DFT results

Within RPBE, an Au3 Pt1(010) slab (C2/m) (8.5 Å film) (remark: doubtful: it includes the strain energy of another functional's geometry) is found to have a γ_surf of 1.16 J m⁻².